Crystal & Space group & Method & Result \\
\hline
MgCrPd$_6$ & P4/mmm, tetragonal & DFT (PBEsol) & ħω_p for each spin channel 2.4 eV; per-spin electronic density of states D(E$_F$) 0.44 per eV per atom; spin-resolved e–ph coupling parameter, either spin 0.23; electron–phonon transport coupling constant λ$_{tr}$ for carriers of either spin 0.26 \\
Zr4InSnC2 & P-6m2 & PBEsol + spin-orbit coupling & plasma energy ħω_p along a 4.1 eV; c-axis plasma frequency 2.6 eV \\
Mg$_2$Pt$_5$B & I4mm, tetragonal & DFT (r2SCAN) & plasma energy ħω_p along a 4.5 eV; c-axis plasma frequency 3.9 eV \\
BaNiGe & Pnma, orthorhombic & DFT (r2SCAN) & Drude plasma energy 1.9 eV; root-mean-square Fermi velocity 0.21 ×10⁶ m/s; Fermi-level density of states g(E$_F$) summed over spin 0.75 per eV per atom; electron–phonon mass-enhancement parameter λ 0.52; transport electron-phonon coupling constant 0.45; phonon energy ħω where cumulative λ$_{tr}$(ω) reaches λ$_{tr}$/2 11 meV \\
L11 PtCu & - & DFT (r2SCAN) & Drude plasma energy 7.2 eV; root-mean-square Fermi velocity 0.85 ×10⁶ m/s; Fermi-level density of states g(E$_F$) summed over spin 0.37 per eV per atom; electron–phonon mass-enhancement parameter λ 0.16; transport electron-phonon coupling constant 0.16; phonon energy ħω where cumulative λ$_{tr}$(ω) reaches λ$_{tr}$/2 16 meV \\
Sr2Pd6As3 & P-62m & DFT (r2SCAN) & Drude plasma energy 2.7 eV; root-mean-square Fermi velocity 0.49 ×10⁶ m/s; logarithmic average phonon frequency ω$_{log}$ 12 meV; Allen–Dynes root-mean-square phonon frequency ω$_2$ 15 meV; λ⟨(ħω)²⟩ 35 meV²; phonon energy at which the cumulative electron-phonon coupling λ(ω) reaches half its total 12 meV \\
YNi$_4$Al & Cmmm, orthorhombic & DFT (r2SCAN) & Drude plasma energy 4.0 eV; root-mean-square Fermi velocity 0.41 ×10⁶ m/s; logarithmic average phonon frequency ω$_{log}$ 19 meV; Allen–Dynes root-mean-square phonon frequency ω$_2$ 22 meV; λ⟨(ħω)²⟩ 86 meV²; phonon energy at which the cumulative electron-phonon coupling λ(ω) reaches half its total 18 meV \\
MnRh$_4$Zn$_3$ & Pmmm, orthorhombic & DFT (PBEsol) & ω$_p$ for majority-spin electrons 2.7 eV; majority-spin electronic density of states N_↑(E$_F$) 0.29 per eV per atom; majority-spin electron–phonon coupling constant λ 0.26; majority-spin transport electron-phonon coupling constant 0.27; Drude plasma energy ħω_p in the minority-spin channel 3.5 eV; density of states at the Fermi energy in the minority spin channel 0.22 per eV per atom \\